DFT results

* Ba4Sb2O in I4mm: r²SCAN+rVV10 net spin moment 0.00 μ_B/atom
* Pb4Ta5Te2Se8 in R3m: r²SCAN+rVV10 (remark: the magnetic order is undecided) net spin moment 0.00 μ_B/atom
* 211 MAX phase Zr2AlC: DFT-PBEsol net spin moment 0.00 μ_B/atom
* ZrSb3 in Im-3m, cubic: r²SCAN+rVV10 net spin moment 0.00 μ_B/atom
* elemental chlorine in Cmce, orthorhombic: r²SCAN+D3 net spin moment 0.00 μ_B/atom
* SrCuTeF in P21/m: DFT (r2SCAN) net spin moment 0.00 μ_B/atom
* NaLiW2N2F8 in C2, monoclinic: DFT (r2SCAN) net spin moment 0.00 μ_B/atom
* NaOs3O9 in P4/mmm, tetragonal: DFT (r2SCAN) net spin moment 0.00 μ_B/atom
* Rh2FeIn in P4/mmm: DFT (r2SCAN) net spin moment 0.00 μ_B/atom
* AcAsS in P4mm, tetragonal: r²SCAN+D4 net spin moment 0.00 μ_B/atom
* molybdic anhydride in P4/nmm, tetragonal: r²SCAN+D4 net spin moment 0.00 μ_B/atom
* elemental potassium in P6_3/mmc, hexagonal: DFT (r2SCAN) net spin moment 0.00 μ_B/atom
* AgZnAsO4 in I-4, tetragonal: DFT (r2SCAN) net spin moment 0.00 μ_B/atom
* Cd2Ga5As5I4 in Imm2: r²SCAN+rVV10 net spin moment 0.00 μ_B/atom
* Li3Sc3Ge2As in P-62m, hexagonal: DFT (r2SCAN) (remark: the magnetic order is undecided) net spin moment 0.08 μ_B/atom
* Cs3HTe in Pm-3m: DFT (r2SCAN) net spin moment 0.00 μ_B/atom